Simulation summary

At the PBEsol ΔSCF on r²SCAN+rVV10 geometries level, a surface Mo atom (bonded to 10 Mo, and to Cl of the adsorbate; level with the adsorbate-free surface's top heavy atom; one of 3 alike) beside intact adsorbed WOCl4 on adsorbate-free Mo(110) (adsorbed at an areal density of 0.89/nm²) (remark: its lab check passed, but had no case like this; partly dissociated, with a bond stretched by over 18%; at best metastable, as a reacted form is lower) shows a Mo 3d5/2 core-level binding energy (CLBE, Fermi-level reference, aligned to one measured peak) of 227.77 eV and a molybdenum 3d5/2 core-electron binding energy shift (ΔCEBE) from the same level in the substrate of -0.12 eV.